DFT results

AlCl₃ on unpassivated In₀.₅Ga₀.₅As(110), non-dissociative adsorption, θ = 0.69 nm⁻² by ωB97M-V//r²SCAN+rVV10 (remark: the same calculation in r2SCAN+rVV10 missed its lab check; the alloy is an ordered stand-in) → ΔE_ads relative to ½ Al₂Cl₆(g) -1.55 eV
lone HF molecule on a substrate-free, pristine SiO₂ sheet with the hexagonal bilayer structure by RPBE-D3(0) on r²SCAN+rVV10 geometries (remark: r2SCAN+rVV10 missed its lab check on the few such cases measured) → physisorption energy (negative if bound) -0.173 eV, energy of the local minimum inside the opening referenced to the gas-phase species -0.20 eV
bare Si(111)-(2×2) with adatoms and rest atoms, with adsorbed AlCl₃, non-dissociative adsorption, θ = 0.65 nm⁻² by HSE06-D3//r²SCAN+rVV10 (remark: the same calculation in r2SCAN+rVV10 missed its lab check) → ΔE_ads relative to ½ Al₂Cl₆(g) -1.44 eV
one Ar atom on free-standing monolayer 1H-MoS2 with O in place of one S of the upper face by RPBE-D3(0) on r²SCAN+rVV10 geometries (remark: r2SCAN+rVV10 missed its lab check on the few such cases measured) → adsorption energy (in its physisorption well on the upper side, negative if bound) -0.133 eV
AlCl3 adsorbed on fluorinated anatase TiO2(001), with 4.7 terminal F per nm², non-dissociative adsorption, θ = 0.78 nm⁻² by ωB97M-V//r²SCAN+rVV10 (remark: not checked against measurements; the real surface's reconstruction is left out) → ΔE_ads relative to ½ Al₂Cl₆(g) -1.13 eV
AlMe2Cl adsorbed on bare 4H-SiC(11-20), non-dissociative adsorption, θ = 0.93 nm⁻² by HSE06-D3//r²SCAN+rVV10 (remark: the same calculation in r2SCAN+rVV10 missed its lab check) → ΔE_ads relative to ½ [Al(CH3)2Cl]2(g) -3.04 eV
AlMe3 adsorbed on hydroxylated wurtzite ZnO(0001), with 5.6 bridging OH per nm², coverage 0.92 per nm², intact by r²SCAN+rVV10 (remark: not checked against measurements; partly dissociated, with a bond stretched by over 18%; the slab has an unscreened polarization field; at best metastable, as a reacted form is lower in r2SCAN+rVV10; a bond of the surface opens) → adsorption energy referenced to ½ (AlMe3)2 -1.75 eV
AlCl₃ on clean monoclinic ZrO₂(1̄11), non-dissociative adsorption, θ = 0.75 nm⁻² by rev-vdW-DF2//r²SCAN+rVV10 (remark: not checked against measurements; at best metastable, as a reacted form is lower in r2SCAN+rVV10) → ΔE_ads relative to ½ Al₂Cl₆(g) -2.46 eV
AlMe2Cl adsorbed on Ir(111), with a quarter layer of O in fcc hollows (2×2), non-dissociative adsorption, θ = 0.98 nm⁻² by rev-vdW-DF2 (remark: not checked against measurements; at best metastable, as a reacted form is lower in r2SCAN+rVV10) → ΔE_ads relative to ½ [Al(CH3)2Cl]2(g) -1.25 eV
AlCl3 adsorbed on AlN(0001), with OH on three in four of the top Al atoms and H2O on the rest, coverage 1.00 per nm², intact by RPBE-D3//r²SCAN+rVV10 (remark: not checked against measurements; the slab has an unscreened polarization field; the surface is metastable, as it has a lower form; a bond of the surface opens) → ΔE_ads relative to ½ Al₂Cl₆(g) -1.72 eV
AlMe3 adsorbed on hydroxylated β-Ga2O3(010), with 5.8 terminal OH and 5.8 bridging OH per nm², non-dissociative adsorption, θ = 0.73 nm⁻² by RPBE-D3//r²SCAN+rVV10 (remark: not checked against measurements; at best metastable, as a reacted form is lower in r2SCAN+rVV10) → adsorption energy referenced to ½ (AlMe3)2 -0.88 eV
BH₃ on clean monoclinic HfO₂(1̄11), non-dissociative adsorption, θ = 0.76 nm⁻² by HSE06-D3//r²SCAN+rVV10 (remark: not checked against measurements) → ΔE_ads relative to ½ B₂H₆(g) -1.39 eV
AlMe2Cl adsorbed on a free monolayer of MoS2, with one top S in 16 missing, non-dissociative adsorption, θ = 0.72 nm⁻² by rev-vdW-DF2//r²SCAN+rVV10 (remark: not checked against measurements) → ΔE_ads relative to ½ [Al(CH3)2Cl]2(g) -0.01 eV
H-covered GaP(001)-2×2, reaction As4(g) → As4* (adsorption of a growth species), one H on each dimer, 1.18 nm² cell by r²SCAN+rVV10 (remark: not checked against measurements) → adsorption energy (negative if bound) -0.55 eV
AlCl₃ adsorbed on bare rutile-phase SnO₂(110), non-dissociative adsorption, θ = 0.78 nm⁻² by RPBE-D3//r²SCAN+rVV10 (remark: not checked against measurements; partly dissociated, with a bond stretched by over 18%; depends on the slab's thickness) → ΔE_ads relative to ½ Al₂Cl₆(g) -2.11 eV
clean Si(001)-(2×1) surface with Ge as the topmost atomic layer, reaction P2(g) → P2* (adsorption of a growth species), A = 2.36 nm² per surface cell by r²SCAN+rVV10 (remark: not checked against measurements) → adsorption energy E(surface + adsorbate) − E(surface) − E(free adsorbate) -2.55 eV
AlCl3 adsorbed on fluorinated bixbyite Y2O3(111), with 3.1 bridging F per nm², coverage 0.52 per nm², intact by HSE06-D3//r²SCAN+rVV10 (remark: not checked against measurements) → ΔE_ads relative to ½ Al₂Cl₆(g) -3.10 eV
AlMe3 adsorbed on a free monolayer of MoSe2, non-dissociative adsorption, θ = 0.66 nm⁻² by rev-vdW-DF2//r²SCAN+rVV10 (remark: not checked against measurements) → adsorption energy referenced to ½ (AlMe3)2 -0.06 eV
atomic S on the Al-terminated θ-CuAl2(001) surface, 1.4 S atoms/nm², most stable site by BEEF-vdW on rescaled rev-vdW-DF2 geometries (remark: the same calculation in rev-vdW-DF2 missed its lab check on pure metals) → formation energy of adsorbed S from H₂S(g) with H₂(g) as by-product (negative means exothermic) -2.18 eV
AlCl₃ on clean α-Al₂O₃(0001), non-dissociative adsorption, θ = 0.73 nm⁻² by ωB97M-V//r²SCAN+rVV10 (remark: not checked against measurements) → ΔE_ads relative to ½ Al₂Cl₆(g) -4.98 eV
one Ar atom on free-standing pristine monolayer h-BN by HSE06-D3(BJ) on r²SCAN+rVV10 geometries (remark: r2SCAN+rVV10 missed its lab check on the few such cases measured) → physisorption energy (negative if bound) -0.093 eV
GaN (0001) face covered with adsorbed hydrogen, reaction GaCH3(g) → GaCH3* (adsorption of a growth species), 75% H coverage of the top-layer atoms, lateral cell area 1.05 nm² by HSE06-D3(BJ)//r²SCAN+rVV10 (remark: not checked against measurements) → adsorption energy E(surface + adsorbate) − E(surface) − E(free adsorbate) -2.52 eV
clean GaAs(001) with the β2(2×4) reconstruction, reaction GaCl(g) → GaCl* (adsorption of a growth species), A = 2.55 nm² per surface cell by RPBE//r²SCAN+rVV10 (remark: not checked against measurements) → adsorption energy E(surface + adsorbate) − E(surface) − E(free adsorbate) -0.48 eV
AlMe2Cl adsorbed on amorphous InGaZnO4 with 6.9 OH per nm², non-dissociative adsorption, θ = 0.86 nm⁻² by HSE06-D3//r²SCAN+rVV10 (remark: not checked against measurements; one small patch, and a learned potential made the glass; the surface is metastable, as it has a lower form; a bond of the surface opens) → ΔE_ads relative to ½ [Al(CH3)2Cl]2(g) -1.64 eV
one NH3 molecule on free-standing graphene with a six-atom hole (one ring) by rev-vdW-DF2 on r²SCAN+rVV10 geometries (remark: r2SCAN+rVV10 missed its lab check on the few such cases measured; the molecule can also react with the sheet) → physisorption energy (negative if bound) -0.193 eV
AlCl3 adsorbed on bare Ni(100), coverage 1.04 per nm², intact by r²SCAN+rVV10 (remark: this method missed its lab check; at best metastable, as a reacted form is lower in r2SCAN+rVV10) → ΔE_ads relative to ½ Al₂Cl₆(g) -1.96 eV
one He atom on unsupported monolayer graphene containing a six-atom ring vacancy with substitutional N at its 6 edge sites by RPBE-D3(0) on r²SCAN+rVV10 geometries (remark: r2SCAN+rVV10 missed its lab check on the few such cases measured) → physisorption energy (negative if bound) -0.032 eV
TiN(111) with a full layer of O in place of the next N layer, with adsorbed AlCl₃, non-dissociative adsorption, θ = 1.08 nm⁻² by rev-vdW-DF2 (remark: not checked against measurements; an idealized termination; a bond of the surface opens) → ΔE_ads relative to ½ Al₂Cl₆(g) -0.69 eV
adatom of phosphorus on the (110)-oriented tungsten surface, phosphorus in the energetically favored site, area density 1.8 nm⁻² by r²SCAN+rVV10 on rescaled rev-vdW-DF2 geometries (remark: the same calculation in rev-vdW-DF2 missed its lab check on pure metals) → energy of adsorption per phosphorus atom from PH₃ gas with 3/2 H₂ gas given off (negative for an exothermic process) -2.73 eV
adatom of hydrogen on the (0001)-oriented ruthenium surface, hydrogen in the energetically favored site, area density 1.7 nm⁻² by r²SCAN+rVV10 on rescaled rev-vdW-DF2 geometries (remark: the same calculation in rev-vdW-DF2 missed its lab check on pure metals) → ΔE_H = E(H*) − E(*) − ½ E(H₂, gas) -0.69 eV
one H2 molecule on free-standing monolayer h-BN with a triangular nine-atom hole (six B and three N) whose 9 rim atoms each carry one H by rev-vdW-DF2 on r²SCAN+rVV10 geometries (remark: r2SCAN+rVV10 missed its lab check on the few such cases measured) → physisorption energy (negative if bound) -0.082 eV
clean Si(001)-2×1, with its top layer of As, reaction GaCl(g) → GaCl* (adsorption of a growth species), 2.36 nm² cell by rev-vdW-DF2//r²SCAN+rVV10 (remark: not checked against measurements) → adsorption energy E(surface + adsorbate) − E(surface) − E(free adsorbate) -0.55 eV